Simulation summary

When a S dopant on a F site in matlockite-type BaFI (1 of 8 replaced) is calculated with DFT-LDA, the total spin magnetic moment of the cell is 0.942 Bohr magnetons and the maximum local spin moment is 0.262 Bohr magnetons.

When Zn4Hf3SnO12 (P-1) is calculated with HSE06 hybrid DFT, the calculated energy band gap is 4.33 eV.

We ran DFT (PBEsol) on the (001) surface of USb (Fm-3m) (12.2 Å film) and found that its E$_{surf}$ is 0.75 J m⁻².

When orthorhombic intermetallic BaMgAuGa$_2$ (Imm2) is calculated with DFT (PBEsol), the bulk modulus is 56 GPa.